| compound | case | functional | remark | relative electronic energy of the singlet (triplet = 0) [eV] |
|---|---|---|---|---|
| gaseous WFCl | name: chlorofluorotungsten | ωB97M-V//ωB97X-D3(BJ) | the singlet is spin-contaminated, so the true gap is probably about twice this; a ground state's spin is unsure | 0.35 |
| gaseous VBr2⁺ | triplet, cation of: vanadium dibromide | B2GP-PLYP-D3(BJ)//ωB97X-D3(BJ) | the singlet is spin-contaminated, so the true gap is probably about twice this | 0.40 |
| gaseous MoMeF4⁻ | triplet, anion of: tetrafluoro(methyl)molybdenum | r2SCAN-D4//ωB97X-D3(BJ) | the singlet is spin-contaminated, so the true gap is probably about twice this | 0.44 |
| gaseous GeN⁺ | triplet, cation of: germanium mononitride | PBE0-D3(BJ)//ωB97X-D3(BJ) | the singlet is spin-contaminated, so the true gap is probably about twice this | 0.49 |
| gaseous VOF2⁻ | triplet, anion of: difluorooxovanadium | PBE0-D3(BJ)//ωB97X-D3(BJ) | the singlet is spin-contaminated, so the true gap may differ much | 0.30 |
| gaseous TiI2 | name: titanium diiodide | ωB97M-V//ωB97X-D3(BJ) | the singlet is spin-contaminated, so the true gap is probably about twice this | 0.37 |
| gaseous MoF2Cl2 | name: dichlorodifluoromolybdenum | ωB97M-V//ωB97X-D3(BJ) | the singlet is spin-contaminated, so the true gap is probably about twice this | 0.33 |
| gaseous MoCl4(OMe)⁻ | triplet, anion of: tetrachloro(methoxo)molybdenum | ωB97M-V//ωB97X-D3(BJ) | the singlet is spin-contaminated, so the true gap is probably about twice this | 0.35 |